{"compound": "hydroxylated monoclinic HfO2(-111), with 2.3 terminal OH and 2.3 bridging OH per nm²", "system": "reaction Mo(CO)6 → Mo(CO)5* + CO, 1.31 nm² cell, gas at 10 Pa", "method": "transition-state theory on HSE06-D3(BJ)//r2SCAN+rVV10", "remark": "not checked against measurements; with estimated vibrations", "Arrhenius activation energy of the gaseous product's desorption step, 250 °C [eV]": 0.57, "log10 k in s⁻¹ for the product desorption step at 250 °C": 10.3}